Q: What does HSE06 on r2SCAN+rVV10 geometries give for polar orthorhombic ZrO$_{2}$ with Ce substituting for 6.25% of the cations ((001) film, -2% biaxial strain, one Zr$_{30}$Ce$_{2}$O$_{64}$ SQS, lowest-barrier unconstrained switching path found, 32 f.u.)?
A: The calculated electronic band gap (at the transition state) is 4.13 eV.

Q: What does DFT (PBEsol) give for Ca/Hf co-substituted wurtzite AlN with cation-site fractions of 16.7% Ca and 16.7% Hf (zero external stress, random alloy modelled by one Al$_{32}$Ca$_{8}$Hf$_{8}$N$_{48}$ SQS) (remark: the same calculation in HSE06 missed its lab check)?
A: The calculated electronic band gap (counting any defect levels) is 1.79 eV.

Q: What does HSE06 on r2SCAN+rVV10 geometries give for Hf$_{0.5}$Zr$_{0.5}$O$_{2}$ (polar orthorhombic Pca2₁) doped with Gd on 6.25% of the cation sublattice and charge-balanced by vacancies on 1.56% of O sites (film orientation (001), +1% biaxial strain, Hf$_{15}$Zr$_{15}$Gd$_{2}$O$_{63}$ simulation cell, one quasi-random structure) (remark: not checked against measurements; 4f levels left out)?
A: The calculated electronic band gap (counting any defect levels) is 4.86 eV.

Q: What does DFT (r2SCAN) give for B-alloyed layered hexagonal AlN (buckling fixed at zero) with an overall B cation fraction of 16.7% and layer-by-layer dopant filling of contiguous basal planes (fully relaxed Al$_{40}$B$_{8}$N$_{48}$ supercell) (remark: the same calculation in HSE06 missed its lab check)?
A: The calculated electronic band gap (counting any defect levels) is 3.07 eV.

Q: What does DFT-LDA give for La+Ta co-substituted ZrO$_{2}$ with the tetragonal P42/nmc structure (cation-site fractions: 12.5% La, 12.5% Ta) (zero external stress, random alloy modelled by one Zr$_{24}$La$_{4}$Ta$_{4}$O$_{64}$ SQS) (remark: not checked against measurements; the tetragonal cell is distorted, and is tetragonal only on average)?
A: The calculated electronic band gap (counting any defect levels) is 3.60 eV.

Q: What does DFT-LDA give for HfO$_{2}$ (polar orthorhombic Pca2₁) doped with Al on 6.25% of the cation sublattice and charge-balanced by vacancies on 1.56% of O sites (-3% biaxial strain relative to the polar phase's (001) plane, lowest-energy orientation for this phase, one Hf$_{30}$Al$_{2}$O$_{63}$ SQS cell) (remark: not checked against measurements)?
A: The calculated electronic band gap (counting any defect levels) is 3.70 eV.

Task: estimate the hybrid DFT (HSE06) result for m-Hf$_{0.25}$Zr$_{0.75}$O$_{2}$ (P21/c) (zero external stress, random alloy modelled by one Zr$_{24}$Hf$_{8}$O$_{64}$ SQS).
Answer: calculated electronic band gap 5.36 eV

Q: What does DFT (r2SCAN) give for HfO$_{2}$ (polar orthorhombic, Pca2_1) co-doped with Y on 12.5% and Ce on 6.25% of cation sites, with charge-compensating vacancies on 3.12% of the O sublattice (zero external stress, random alloy modelled by one Hf$_{26}$Y$_{4}$Ce$_{2}$O$_{62}$ SQS) (remark: not checked against measurements; the polar phase is strongly distorted)?
A: The calculated electronic band gap (counting any defect levels) is 2.04 eV.